Simulation summary

LiAgF2 [P63/mmc] | DFT-PBEsol | calculated density: 5.902 g/cm^3 | mean nearest-neighbour distance: 2.130 Å | lattice parameter a: 2.939 Å | unit-cell parameter c: 11.49 Å | minimum distance from Ag to any other atom: 2.457 Å
Sr2CaTi3O9 [Cmmm], uniaxially strained by -2% along [010] | MACE-MPA-0 (machine-learned potential) | strain energy: 4.057 meV atom⁻¹ | uniaxial stress (+ tensile, − compressive): -5.383 GPa
In2AsBr [P-6m2] | rev-vdW-DF2 | enthalpy of formation: -0.2 eV atom⁻¹
PtCo2Ni [P3m1], -1.6% uniaxial strain along [1-100] | DFT-PBEsol | volume per atom: 12 Å^3/atom